Simulation summary

Rb2VO3 (space group Cmce) was studied in PBE+U, where its cell length a equals 6.017 Å, its lattice constant b equals 12.29 Å and its lattice parameter c equals 13.37 Å.
Within PBE+U, Eu5Zn5In (space group P-6m2) is found to have a cell length a of 5.773 Å and a lattice parameter c of 10.46 Å.
Ga3AlO6 (space group Cm) (-1% uniaxial deformation along [010]) was studied in PBEsol, where its cell length a equals 12.21 Å, its lattice constant b equals 2.976 Å, its lattice parameter c equals 5.774 Å, its crystallographic density Dx equals 5.416 g/cc, its ⟨dNN⟩ equals 1.856 Å and its shortest Ga–neighbor distance in the first coordination shell equals 1.833 Å.
Within PBEsol, rock-salt rubidium hydride (space group Fm-3m) is found to have a cell length a of 5.907 Å, a crystallographic density Dx of 2.787 g/cc, a ⟨dNN⟩ of 2.953 Å, a shortest Rb–neighbor distance in the first coordination shell of 2.953 Å and a first-shell Rb bond distance (max.) of 2.953 Å. When it is measured, a = 6.04 Å (NaCl type (B1)) and the density is 2.59 g/cm³ (rock-salt).
Within PBEsol, a 2D sheet of NbWS4 is found to have a cell length a of 3.231 Å, a lattice constant b of 5.609 Å, a ⟨dNN⟩ of 2.411 Å, a thickness between the outermost atoms of 3.132 Å, a shortest Nb–neighbor distance in the first coordination shell of 2.437 Å and a first-shell Nb bond distance (max.) of 2.461 Å.
spinel tin nitride (space group Fd-3m) (3 GPa) was studied in r2SCAN, where its cell length a equals 9.000 Å, its crystallographic density Dx equals 7.511 g/cc, its ⟨dNN⟩ equals 2.111 Å, its shortest N–neighbor distance in the first coordination shell equals 2.086 Å, its first-shell N bond distance (max.) equals 2.174 Å and its relative volume change equals -1.531 %. Measurements on Sn3N4 (γ, spinel, Fd-3m) at ambient pressure find a = 9.037 Å and a density of 7.42 g/cm³.
Co3Ni (space group P2/m) was studied in PBEsol, where its cell length a equals 4.261 Å, its lattice constant b equals 2.449 Å, its lattice parameter c equals 7.929 Å, its crystallographic density Dx equals 9.452 g/cc, its ⟨dNN⟩ equals 2.422 Å and its β angle of the conventional unit cell equals 90.07 °.
Within r2SCAN, Nb3Mo3C4 (space group P4mm) (2.5 GPa) is found to have a cell length a of 3.124 Å, a lattice parameter c of 12.49 Å, a crystallographic density Dx of 8.370 g/cc, a ⟨dNN⟩ of 2.100 Å, a shortest C–neighbor distance in the first coordination shell of 2.045 Å and a first-shell C bond distance (max.) of 2.210 Å.
ZrRuN2 (space group P3m1) (10 GPa) was studied in r2SCAN, where its cell length a equals 3.065 Å, its lattice parameter c equals 10.93 Å, its crystallographic density Dx equals 8.228 g/cc, its ⟨dNN⟩ equals 2.096 Å and its mean distance d_avg of the 6 nearest atoms from the Zr site equals 2.278 Å.
YSc2InN4 (space group R-3m) (under biaxial strain of +2% in the (10-10) plane) was studied in PBEsol, where its cell length a equals 3.268 Å, its lattice parameter c equals 32.34 Å, its crystallographic density Dx equals 5.734 g/cc, its ⟨dNN⟩ equals 2.276 Å, its shortest Y–neighbor distance in the first coordination shell equals 2.378 Å and its first-shell Y bond distance (max.) equals 2.401 Å.
Within PBE, TiCrS2 (space group P-3m1) (remark: doubtful) is found to have a cell length a of 3.438 Å and a ⟨dNN⟩ of 2.477 Å.
Ag2InSn (space group P3m1) was studied in PBEsol, where its cell length a equals 3.143 Å, its lattice parameter c equals 19.64 Å, its crystallographic density Dx equals 8.882 g/cc, its ⟨dNN⟩ equals 2.942 Å, its shortest Sn–neighbor distance in the first coordination shell equals 2.980 Å and its first-shell Sn bond distance (max.) equals 3.489 Å.